{"formula": "aqueous etch step in which HF and H₃O⁺ together break the Si-O bond of the Al-silicate cluster Si(OH)₃-OAl(OH)₂(H₂O)", "case": "associative mechanism, 3 additional explicit waters, preformed etchant complex at 1 mol/L", "xc": "LC-ωPBE-D3(BJ)/SMD//B3LYP-D4", "remark": "this method missed its lab check; includes the metal's uptake of water; the metal may hold too few waters; forms with a further bridge, which can be much lower, were left out", "Gibbs free energy of the product complex relative to the separated reactants at 25 °C [kJ mol⁻¹]": -42.7}
{"formula": "breaking of the Si-Ge bond in a cluster model of SiGe, SiH₂(GeH₃)-GeH₃, on reaction with HF₂⁻ in the aqueous phase", "case": "1 M etchant, no further explicit water, associative path", "xc": "ωB97M-V/C-PCM//B3LYP-D4", "remark": "this method missed its lab check; with so few waters the separated reactants lie too high, so the etchant seems too reactive", "Gibbs free energy of the product complex relative to the separated reactants at 25 °C [kJ mol⁻¹]": -68.4}
{"formula": "breaking of the Si-Ge bond in a cluster model of SiGe, Si(GeH₃)(OH)₂-GeH₃, on reaction with OH⁻ in the aqueous phase", "case": "cluster-continuum, 1 added explicit waters, etchant at 1 M, addition–elimination via an adduct", "xc": "ωB97M-V/C-PCM//B3LYP-D4", "remark": "this method missed its lab check; with so few waters the separated reactants lie too high, so the etchant seems too reactive", "Gibbs free energy of the product complex relative to the separated reactants at 25 °C [kJ mol⁻¹]": -129.0}
{"formula": "breaking of the Si-Ge bond in a cluster model of SiGe, SiH₂(GeH₃)-GeH₃, on reaction with OH⁻ in the aqueous phase", "case": "cluster-continuum, 1 added explicit waters, etchant at 1 M, addition–elimination via an adduct", "xc": "r2SCAN-D4/SMD//B3LYP-D4", "remark": "this method missed its lab check; with so few waters the separated reactants lie too high, so the etchant seems too reactive", "Gibbs free energy of the product complex relative to the separated reactants at 25 °C [kJ mol⁻¹]": -66.8}
{"formula": "breaking of the Si-O bond in a cluster model of SiO₂, Si(OH)₂F-OSi(OH)₃, on reaction with H₃PO₄ in the aqueous phase", "case": "1 M etchant, 6 more waters treated explicitly, associative channel", "xc": "ωB97M-V/C-PCM//B3LYP-D4", "remark": "this method missed its lab check", "Gibbs free energy of the product complex relative to the separated reactants at 25 °C [kJ mol⁻¹]": 20.5}
{"formula": "the aqueous cleavage of the Si-O bond of Si(OH)F2-OH by HF with H3O⁺", "case": "3 further explicit waters, etchant at 1 mol/L, its parts already together, associative path", "xc": "r2SCAN-D4/SMD//B3LYP-D4", "remark": "this method missed its lab check", "Gibbs free energy of the product complex relative to the separated reactants at 25 °C [kJ mol⁻¹]": 9.4}
{"formula": "aqueous-phase hydrolysis of the Si-N linkage by water in the SiF₃-N(CH₃)₂ cluster representing SiCN", "case": "pure water, 3 explicit water molecules added, via the associative pathway", "xc": "ωB97M-V/C-PCM//B3LYP-D4", "remark": "this method missed its lab check", "Gibbs free energy of the product complex relative to the separated reactants at 25 °C [kJ mol⁻¹]": -97.2}
{"formula": "Hf–O bond cleavage in Hf(OH)₃-OHf(OH)₃ (a cluster model of HfO₂) by H₂O₂ in aqueous solution with the reagent's O–O bond left intact", "case": "1 M etchant, 3 more waters treated explicitly, bond from the metal to the incoming group forms first", "xc": "PBE0-D3(BJ)/SMD//B3LYP-D4", "remark": "this method missed its lab check; includes the metal's uptake of water; the metal may hold too few waters; forms with a further bridge, which can be much lower, were left out", "Gibbs free energy of the product complex relative to the separated reactants at 25 °C [kJ mol⁻¹]": -66.4}